[DFT (r2SCAN)] Mo3Al2O12 [No. 230]: incompressibility = 69 GPa
[DFT (r2SCAN)] Li2TiS3 [R-3]: incompressibility = 56 GPa
[DFT (r2SCAN)] Nb9Zr [No. 83]: incompressibility = 158 GPa
[r²SCAN+U] WNpO6 [No. 148]: incompressibility = 38 GPa
[r²SCAN+D4] Ge2TeI2 [No. 166]: incompressibility = 22 GPa
[DFT (PBEsol)] Sn2AsSe [No. 166]: incompressibility = 64 GPa
[r²SCAN+U] V4Al2O13 [No. 12]: incompressibility = 158 GPa
[DFT (r2SCAN)] Sc2TcAg [Fm-3m]: incompressibility = 116 GPa